Simulation summary

## Mg(HSeO3)2 (magnesium hydrogen selenite) in P21/c, no. 14
DFT-HSE06 results
computed bandgap energy: 5.9 eV

## smithsonite (zinc carbonate)
an optimally tuned hybrid with spin-orbit coupling results
computed bandgap energy: 7.3 eV